With GGA-PBEsol, we obtain for thenardite (sodium sulfate) (ε$_{biax}$ = +3% in the (001) plane) an electron effective mass of 0.53 electron masses. Calculations on B$_{4}$N$_{3}$P (R$\bar{3}$m, #166) (applied [1$\bar{1}$00]–[11$\bar{2}$0] shear of +3%) with GFN1-xTB (tight binding) yield a calculated band gap of 2.32 eV. Calculations on YLu2F9 (P-3m1) with GGA-PBEsol (remark: doubtful) yield a calculated band gap of 6.67 eV. With r²SCAN, we obtain for Sc$_{2}$Se$_{3}$ (scandium(III) selenide) (Pnma, #62) (ε$_{biax}$ = -2% in the (100) plane) a hole mass (harmonic mean over directions) of 0.608 m_e, an energy relative to the unstrained cell of 7.810 meV/atom and a mean in-plane stress, positive in tension of -2.932 GPa.